EuGaGe (space group P63/mmc), neutral Eu vacancy (site 1 of 2), 36-atom cell, from the pure elements by r2SCAN → formation energy E_f 3.1 eV
monoclinic ordered Sn0.375Ge0.625Se0.375Te0.625 (space group Pm, No. 6), neutral Se_Sn defect (site 2 of 3), 32-atom supercell, elemental reference states by r2SCAN (remark: doubtful: it includes the strain energy of another functional's geometry) → formation energy E_f 0.9 eV
tetragonal CaIr2SiGe (space group I4mm, No. 107), neutral Si_Ge defect, 25-atom supercell, elemental reference states by vdW-DF-cx (remark: doubtful: it includes the strain energy of another functional's geometry) → formation energy E_f -0.7 eV
monoclinic Cd5ZnS4Se2 (space group Cm, No. 8), neutral Va_Cd defect (site 2 of 5), 24-atom supercell, elemental reference states by r2SCAN → formation energy E_f 4.0 eV
BaPdSnSi2 (space group I4mm), neutral Si-on-Sn antisite, 25-atom cell, from the pure elements by HSE06 (remark: doubtful: it includes the strain energy of another functional's geometry) → formation energy E_f 0.0 eV
Sr2LuWO6 (space group C2/m), neutral Sr vacancy, 30-atom cell, from the pure elements by PBEsol → formation energy E_f 2.2 eV
K2AuAgO4 (space group Amm2), neutral O vacancy (site 1 of 2), 32-atom cell, from the pure elements by HSE06 → formation energy E_f 1.6 eV
trigonal TiPt3Se8 (space group P-3m1, No. 164), neutral Ti_Pt defect (site 2 of 2), 36-atom supercell, elemental reference states by PET-MAD-S 1.6 (machine-learned potential) (remark: doubtful: it includes the strain energy of another functional's geometry) → formation energy E_f -1.7 eV
rhombohedral In3Al4AsSb6 (space group R3m, No. 160), neutral Cu_i defect, 42-atom supercell, elemental reference states by r2SCAN+D3(BJ) (remark: doubtful: it includes the strain energy of another functional's geometry) → formation energy E_f 1.7 eV
trigonal TiV2MoN4 (space group P3m1, No. 156), neutral Ti_V defect (site 2 of 2), 32-atom supercell, elemental reference states by r2SCAN → formation energy E_f -0.8 eV
trigonal MgLaNi2Ga2 (space group P-3m1, No. 164), neutral Va_Mg defect, 24-atom supercell, elemental reference states by r2SCAN → formation energy E_f 2.0 eV
monoclinic nickel diselenite (NiSe2O5) (space group C2/c, No. 15), neutral Va_O defect (site 1 of 3), 32-atom supercell, elemental reference states by PBEsol → formation energy E_f 1.6 eV
trigonal ordered Si0.5Ge0.5 (space group P3m1, No. 156), neutral Va_Si defect, Si-rich environment, 36 atoms per supercell by optB88-vdW (remark: doubtful: it includes the strain energy of another functional's geometry) → formation energy E_f 2.1 eV
GaAl3As2Sb2 (space group R3m), neutral Al vacancy (site 3 of 3), 32-atom cell, from the pure elements by r2SCAN (remark: doubtful) → formation energy E_f 2.7 eV
cubic Ti4As3 (space group I-43d, No. 220), neutral Va_Ti defect, As-rich environment, 28 atoms per supercell by rSCAN (remark: doubtful: it includes the strain energy of another functional's geometry) → formation energy E_f -0.3 eV
orthorhombic Y5AgZn2 (space group Fmmm, No. 69), neutral Va_Y defect (15-fold site), 32-atom supercell, elemental reference states by HSE06 (remark: doubtful: it includes the strain energy of another functional's geometry) → formation energy E_f 2.2 eV